Simulation summary

A Ga atom (bonded to 4 O and 1 H; to 5 O without the defect; 1.74 Å from the defect) at an O vacancy holding two H (charge +2; as one H on metal and a hydroxyl; the missing O was bonded to 3 Ga; nearest metals Ga at 1.8 Å, Ga at 1.9 Å, Ga at 2.3 Å, Ga at 3.0 Å and Ga at 3.7 Å) in amorphous Ga$_{2}$O$_{3}$ (a-Ga$_{2}$O$_{3}$) was studied in r2SCAN (remark: not checked against measurements; a learned potential made the glass; without the cell's charged background, about 0.2 eV higher per unit of positive charge; with the core hole its sign may differ), where its initial-state Ga 1s binding energy relative to the average for gallium in the defect-free film equals 1.03 eV and its initial-state ΔBE(Ga 1s) vs. the same atom without the defect equals 1.31 eV.
A Ga atom (bonded to 5 O; 3.39 Å from the defect) at an O vacancy (charge 0; the missing O was bonded to 1 In and 2 Ga; nearest metals Ga at 1.5 Å, In at 1.9 Å, Ga at 2.2 Å, Ga at 3.4 Å and Ga at 3.5 Å) in amorphous In-Ga-Zn oxide (In:Ga:Zn = 3:2:1) was studied in r2SCAN (remark: not checked against measurements; a learned potential made the glass; with the core hole its sign may differ), where its initial-state Ga 1s binding energy relative to the average for gallium in the defect-free film equals 0.13 eV and its initial-state ΔBE(Ga 1s) vs. the same atom without the defect equals 0.03 eV.
A Ga atom (bonded to 4 O; 3.19 Å from the defect) at an O vacancy holding two H (charge 0; as two H on metals; the missing O was bonded to 3 Ga; nearest metals Ga at 1.9 Å, Ga at 2.0 Å, Ga at 2.1 Å, Ga at 3.7 Å and Ga at 3.9 Å) in amorphous In-Ga oxide (In:Ga = 1:5) was studied in r2SCAN (remark: not checked against measurements; a learned potential made the glass; with the core hole its sign may differ), where its initial-state Ga 1s binding energy relative to the average for gallium in the defect-free film equals 0.23 eV and its initial-state ΔBE(Ga 1s) vs. the same atom without the defect equals 0.05 eV.
A Ga atom (bonded to 4 O; to 5 O without the defect; 2.30 Å from the defect) at an O vacancy with one H 3.1 Å away (charge -1; as H on metal; the missing O was bonded to 3 Ga; the metals nearest to the vacant site are Ga at 1.6 Å, Ga at 2.3 Å, Ga at 2.6 Å, Ga at 3.0 Å and Zn at 3.2 Å) in amorphous InGaZnO_x (In/Ga/Zn molar ratio 1/4/1) was studied in r2SCAN (remark: not checked against measurements; a learned potential made the glass; it may ionize in a larger cell; metals trap two of the electrons, and in HSE06 such forms are almost never as stable as charge +1; includes a lasting rearrangement of the glass; without the cell's charged background, about 0.2 eV higher per unit of positive charge; with the core hole its sign may differ), where its initial-state Ga 1s binding energy relative to the average for gallium in the defect-free film equals 0.00 eV and its initial-state ΔBE(Ga 1s) vs. the same atom without the defect equals 0.06 eV.
Within r2SCAN, a Ga atom (bonded to 5 O; 3.34 Å from the defect) at an O vacancy holding one H (charge +1; as H on metal; the missing O was bonded to 2 Ga and 1 Zn; nearest metals Ga at 1.6 Å, Ga at 2.0 Å, Zn at 2.5 Å, Zn at 3.1 Å and Zn at 3.3 Å) in amorphous GaZnO_x (Ga/Zn = 1/1) (remark: not checked against measurements; a learned potential made the glass; without the cell's charged background, about 0.2 eV higher per unit of positive charge; with the core hole its sign may differ) is found to have an initial-state Ga 1s binding energy relative to the average for gallium in the defect-free film of -0.30 eV and an initial-state ΔBE(Ga 1s) vs. the same atom without the defect of -0.09 eV.
Within r2SCAN, a Ga atom (bonded to 4 O; 3.50 Å from the defect) at interstitial H (charge +1; as a hydroxyl; nearest metals Ga at 2.5 Å, In at 2.6 Å, In at 2.8 Å, In at 2.8 Å and In at 3.1 Å) in amorphous InGaZnO_x (In/Ga/Zn molar ratio 2/3/1) (remark: not checked against measurements; a learned potential made the glass; without the cell's charged background, about 0.2 eV higher per unit of positive charge; with the core hole its sign may differ) is found to have an initial-state Ga 1s binding energy relative to the average for gallium in the defect-free film of -0.10 eV and an initial-state ΔBE(Ga 1s) vs. the same atom without the defect of -0.06 eV.
Within r2SCAN, a Ga atom (bonded to 4 O; 3.57 Å from the defect) at an O vacancy with one H 2.5 Å away (charge -1; as H on metal; the missing O was bonded to 2 In, 1 Ga and 1 Zn; the metals nearest to the vacant site are In at 1.8 Å, In at 1.9 Å, Ga at 2.3 Å, Zn at 2.5 Å and Zn at 3.7 Å) in amorphous InGaZnO_x (In/Ga/Zn molar ratio 1/3/2) (remark: not checked against measurements; a learned potential made the glass; metals trap two of the electrons, and in HSE06 such forms are almost never as stable as charge +1; without the cell's charged background, about 0.2 eV higher per unit of positive charge; with the core hole its sign may differ) is found to have an initial-state Ga 1s binding energy relative to the average for gallium in the defect-free film of -0.19 eV and an initial-state ΔBE(Ga 1s) vs. the same atom without the defect of 0.02 eV.
Within r2SCAN, a Ga atom (bonded to 4 O; to 5 O without the defect; 3.73 Å from the defect) at an O vacancy with one H 3.9 Å away (charge +1; as H on metal; the missing O was bonded to 3 Ga; the metals nearest to the vacant site are Ga at 1.8 Å, Ga at 2.1 Å, Ga at 2.4 Å, Ga at 2.9 Å and Ga at 3.2 Å) in amorphous GaZnO_x (Ga/Zn = 5/1) (remark: not checked against measurements; a learned potential made the glass; without the cell's charged background, about 0.2 eV higher per unit of positive charge; with the core hole its sign may differ) is found to have an initial-state Ga 1s binding energy relative to the average for gallium in the defect-free film of 0.29 eV and an initial-state ΔBE(Ga 1s) vs. the same atom without the defect of 0.43 eV.